Simulation summary

Task: estimate the r2SCAN result for Mn4N3 (I4/mmm).
Answer: elongation of the equilibrium crystal shape 1.32, flatness of the equilibrium crystal shape 1, largest {hkl} Wulff area fraction 73 %, weighted surface energy γ̄ (Wulff shape) 0.92 J/m^2, energy of formation of a 5 nm nanocrystal -0.471 eV per atom and ECS sphericity 0.80

Task: estimate the r2SCAN result for interstitial Cl in CuGa5O8 (F-43m) (remark: with one O atom pushed out of its site).
Answer: effective volume of one added chlorine atom 21.0 Å^3

Q: What does r2SCAN+rVV10 give for a neutral Te vacancy in La3Bi2Te (Immm) (Te-rich)?
A: The E_f is 4.80 eV.

Q: What does r2SCAN give for interstitial P in monoclinic ZrNb5C4 (C2/m)?
A: The binding energy for single-P insertion is 0.62 eV, the effective volume of one added phosphorus atom is 14.1 Å^3 and the change in the cell's net magnetic moment due to a single phosphorus interstitial is 0.00 μB.

Q: What does r2SCAN give for orthorhombic Zr5BN4 (Cmcm)?
A: The G-modulus is 146 GPa and the Young's modulus (Y) is 363 GPa.

Task: estimate the r2SCAN+rVV10 result for Y2O2Te (I4/mmm).
Answer: enthalpy of formation -3.30 eV per atom

Q: What does derived from HSE06, and from the study of doping limits (r2SCAN+rVV10, against HSE06's band edges) give for tetragonal CdZn4Te5 (I-4)?
A: The Fermi energy range ΔEF between the two doping limits is 2.31 eV.

Q: What does r2SCAN+rVV10 give for LiCu3TiSe4 (P-43m)?
A: The density is 5.11 g/cm³, the decomposition energy (negative if stable) is -31 meV per atom and the atomization energy per atom is 4.11 eV per atom.

Q: What does r2SCAN give for the monoclinic LaSb3Se6(10-1) surface (P2_1/m)?
A: The surface energy per unit area is 0.20 J/m^2.

Task: estimate the r2SCAN result for orthorhombic CsNd2CuSe4 (Cmcm).
Answer: B0 46 GPa

Q: What does r2SCAN give for orthorhombic Mn5Ge (Cmmm)?
A: The elongation of the equilibrium crystal shape is 1.03, the flatness of the equilibrium crystal shape is 1, the weighted surface energy γ̄ (Wulff shape) is 1.43 J/m^2, the energy of formation of a 5 nm nanocrystal is 0.074 eV per atom and the ECS sphericity is 0.93.

Q: What does r2SCAN give for the (001) surface of Mn13Ge2 (P-1)?
A: The molecular H2O adsorption energy (DFT, r2SCAN) is -0.73 eV.

Q: What does HSE06 give for trigonal RbTmW2O8 (P-3m1)?
A: The density is 5.14 g/cm³ and the decomposition energy (negative if stable) is -14 meV per atom.

Q: What does r2SCAN give for orthorhombic BaRh2Ge4S6 (Pbca)?
A: The G-modulus is 49 GPa and the Young's modulus (Y) is 123 GPa.

Q: What does r2SCAN give for orthorhombic Sn11MoO24 (Pmmm)?
A: The cell volume per atom is 12.1 Å3/atom.

Q: What does r2SCAN give for trigonal Ti7W6O30 (P3)?
A: The density is 6.01 g/cm³, the decomposition energy (negative if stable) is 74 meV per atom, the atomization energy per atom is 6.58 eV per atom and the density of states at the Fermi energy is 0.22 per eV per atom.

Q: What does r2SCAN give for monoclinic Ba7Ga32SnO56 (C2)?
A: The net magnetic moment μ is 0.00 Bohr magnetons per atom.

Task: estimate the RPBE result for cubic HfZn (Pm-3m).
Answer: H adsorption energy (RPBE) -0.99 eV

Task: estimate the r2SCAN result for monoclinic AgCdGaTe3 (Cm).
Answer: enthalpy of formation -0.39 eV per atom

Q: What does r2SCAN give for the monoclinic Mg(IO3)2(10-1) surface (P2_1)?
A: The surface energy per unit area is 0.56 J/m^2.

Task: estimate the r2SCAN+rVV10 result for monoclinic Cu2HgSnTe2Se2 (C2).
Answer: G-modulus 20 GPa and Young's modulus (Y) 55 GPa

Task: estimate the r2SCAN result for the orthorhombic CdIn2Br4(201) surface (Pbam).
Answer: surface energy per unit area 0.12 J/m^2

Task: estimate the r2SCAN result for Ba2Sc2O5 (Pbam).
Answer: electron DOS mass 1.14 m_0, hole DOS mass 7.78 m_0, minimum interband spacing to the next-higher band over near-edge electron states 0.04 eV, effective electron mass mn* in the direction of lowest mass 0.74 m_0, m*e along the heaviest axis 1.89 m_0 and energy separation between the CBM and the opposite-spin conduction band edge 0.00 eV

Q: What does r2SCAN give for interstitial N in monoclinic TaV5C4 (C2/m)?
A: The binding energy for single-N insertion is 2.58 eV, the effective volume of one added nitrogen atom is 2.8 Å^3 and the change in the cell's net magnetic moment due to a single nitrogen interstitial is 0.00 μB.

Q: What does r2SCAN+rVV10 give for L12 TiAl3 (Pm-3m)?
A: The net magnetic moment μ is 0.00 Bohr magnetons per atom.

Task: estimate the r2SCAN+rVV10 result for monoclinic Y4N2Te2S (C2/m).
Answer: density 5.17 g/cm³, decomposition energy (negative if stable) 1 meV per atom and atomization energy per atom 5.88 eV per atom

Task: estimate the r2SCAN result for hexagonal Sn6SiO8 (P6_3mc).
Answer: self-trapped hole (STH) binding energy 0.30 eV and self-trapped hole level depth 0.82 eV

Q: What does r2SCAN+rVV10 give for tetragonal CsRu2S2 (I4/mmm)?
A: The enthalpy of formation is -0.72 eV per atom.

Q: What does r2SCAN give for monoclinic RbCu3S2 (C2/m)?
A: The ionisation energy of a hydrogen-like donor is 29.1 meV, the donor Bohr radius is 20.4 Å and the static relative permittivity εr screening a point charge is 12.3.

Q: What does r2SCAN give for the (101) surface of Ga24TiSi5O48 (P2/m)?
A: The valence band maximum below the vacuum level is 8.13 eV.

Task: estimate the the study of a defect in HSE06 (with r2SCAN's lattice and size correction) result for interstitial Ni in In6WO12 (R-3).
Answer: donor ionisation energy EC − ED calculated with HSE06 0.13 eV and HSE06 trap depth of the deepest defect level, relative to the nearest band edge 1.08 eV

Task: estimate the DD-r2SCANH with spin-orbit coupling result for tetragonal Sr8As5I (I-4).
Answer: calculated bandgap 2.46 eV